beta-gallium oxide [C2/m], C–Ti complex (C_O–Ti_Ga), charge state -1, 4-fold coordinated O site and 6-fold coordinated Ga site, C1 symmetry by PBEsol at r2SCAN's lattice → length of the shortest C–Ga bond at the defect center 1.873 angstrom
alpha-Al2O3 [R-3c], C on O's site next to Ga on Al's site, charge -2, C1 symmetry by PBEsol at r2SCAN's lattice (remark: the structure may be metastable in r2SCAN) → bond length r(C–Ga) in the defect centre 1.853 angstrom